DFT results

## V2O5 (space group C2/m, monoclinic), Cl at the O position (3-fold site), 1 in 20
MS-B86bl results
remark: doubtful: it includes the strain energy of another functional's geometry
substitution energy E_sub: 2.3 eV

## Ta2Co (space group I4/mcm, tetragonal), Ni at the Ta position, 1 in 16
DFT-r2SCAN results
substitution energy E_sub: 0.7 eV

## RbCrCl3 (space group C2/c, monoclinic), Bi at the Cr position (site 2 of 2), 1 in 8
r2SCAN+rVV10 results
remark: not the ground state; doubtful: it includes the strain energy of another functional's geometry
substitution energy E_sub: 2.2 eV

## Zn4S3Se (space group P6_3mc, hexagonal), As at the Se position, 1 in 6
PET-MAD-S 1.6 (machine-learned potential) results
substitution energy E_sub: 2.0 eV

## La4AlSn3 (space group Pmm2, orthorhombic), Ge at the Al position, 1 in 4
DFT-HSE06 results
remark: doubtful: it includes the strain energy of another functional's geometry
substitution energy E_sub: -0.8 eV

## wurtzite CdTe, Cu at the Cd position, 1 in 18
r2SCAN+D3(BJ)-ATM results
substitution energy E_sub: 1.5 eV

## Cd5HgS3Se3 (space group Cm, monoclinic), In at the Cd position (site 1 of 5), 1 in 15
DFT-HSE06 results
substitution energy E_sub: 0.9 eV

## NbTe4 (space group C2/c), Pb substituting for Nb, 1 in 6
DFT-PBEsol results
substitution energy E_sub: 2.4 eV